Calculated properties

With r2SCAN+U, we obtain for Ba2CoUO6 [Fm-3m] a ΔEf of -3.0 eV/atom.

With DFT (r2SCAN), we obtain for WPt3 [P2/m] a ΔEf of -0.2 eV/atom.

With DFT (r2SCAN), we obtain for LiBaMgAlSiN4 [I-4] a ΔEf of -1.1 eV/atom.

With r2SCAN+U, we obtain for Bi23Cu8CmO48 [C2] a ΔEf of -1.2 eV/atom.

With r2SCAN+rVV10, we obtain for Cs2MgSnSe4 [I-42m] a ΔEf of -1.2 eV/atom.

With DFT (r2SCAN), we obtain for BiTaO5 [P-1] a ΔEf of -1.9 eV/atom.

Calculations on HSQ [C2] with r2SCAN+D4 yield a ΔEf of -1.9 eV/atom.

With DFT (r2SCAN), we obtain for Hf8Cd2Al2N5 [P-3m1] a ΔEf of -1.2 eV/atom.

Calculations on BaSe3S4 [P-1] with r2SCAN+rVV10 yield a ΔEf of -0.6 eV/atom.

With DFT (r2SCAN), we obtain for sodium tetrathiotantalate [P-421c] a ΔEf of -1.3 eV/atom.

Calculations on MoRh2Pt6 [P-31m] with DFT (r2SCAN) yield a ΔEf of -0.2 eV/atom.

With DFT (r2SCAN), we obtain for zirconium monosilicide [Cmcm] a ΔEf of -0.9 eV/atom. Experiment gives ZrSi (phase not stated) a formation enthalpy of -155 kJ/mol, or -0.802 eV/atom (298 K).

With DFT (r2SCAN), we obtain for MnCo4Ni5 [Cmmm] a ΔEf of -0.1 eV/atom.

With DFT (r2SCAN), we obtain for HfNb3N6 [P21/m] a ΔEf of -1.2 eV/atom.

Calculations on Ca4MgTe3Se2 [Immm] with DFT (r2SCAN) yield a ΔEf of -1.9 eV/atom.

With r2SCAN+rVV10, we obtain for Cs2Y2S3 [R-3m] a ΔEf of -1.9 eV/atom.

With DFT (r2SCAN), we obtain for Cu11O3 [I-4m2] a ΔEf of -0.2 eV/atom.

Calculations on silicon carbide [P3] with DFT (r2SCAN) yield a ΔEf of -0.2 eV/atom. Experiment gives SiC (phase not stated) a formation enthalpy of -66.2 kJ/mol (298 K).

Calculations on PbLu6Bi9Te24 [R3m] with r2SCAN+rVV10 yield a ΔEf of -0.7 eV/atom.

Calculations on Pd2Ta5Mo2N6 [P3m1] with r2SCAN+rVV10 yield a ΔEf of -1.0 eV/atom.

With r2SCAN+rVV10, we obtain for KTeO3 [Fm-3m] a ΔEf of -1.4 eV/atom.

Calculations on CsRbSi2 [C2/c] with r2SCAN+rVV10 yield a ΔEf of -0.1 eV/atom.

With DFT (r2SCAN), we obtain for ErTmAu2 [P21/m] a ΔEf of -1.0 eV/atom.

Calculations on WAs2Te2 [P3m1] with r2SCAN+rVV10 yield a ΔEf of 0.0 eV/atom.